crystal, space group, case, method, remark, result, experiment
monoclinic TaNb2Te6, "C2/m, monoclinic", -, r²SCAN+rVV10, -, mean atomic volume 26.6 Å3/atom, -
triclinic Tl2SiS3, "P-1, triclinic", -, optB86b-vdW, -, ΔHf -0.62 eV/atom, -
hexagonal TiSe, "P-6m2, hexagonal", -, r²SCAN+rVV10, -, ΔHf -1.32 eV/atom, "TiSe (phase not stated): formation enthalpy -222 kJ/mol, or -1.15 eV/atom (298.15 K, provisional value, uncertainty 42 kJ/mol, phase homogeneity range uncertain, calorimetry)"
InRhO3, Pnma, -, G0W0 with the Wannier-Mott model (from r²SCAN), with the binding by the Wannier-Mott model, computed optical energy gap from BSE on top of G0W0 1.41 eV; lowest direct exciton energy (G0W0+BSE) 1.41 eV, -
CaZrSb, P4/nmm, -, DFT (r2SCAN), -, K0 64 GPa, -
triclinic LaLuCu2W4O16, "P1, triclinic", -, hybrid DFT (HSE06), -, ΔHf -2.28 eV/atom, -
Ba3ZnB5O10(PO4), Pmn21, (111) surface, band alignment in G0W0 (on r²SCAN's bands), from the mean of two faces 1.4 eV apart; a learned potential puts a cut that couldn't be used 0.24 J/m² lower, "IP (G0W0, most stable surface) 8.56 eV; G0W0 electron affinity of the most stable surface 0.50 eV", -
rhombohedral Hf2Nb2C3, "R-3m, rhombohedral", -, DFT (r2SCAN), -, ΔHf -0.86 eV/atom, -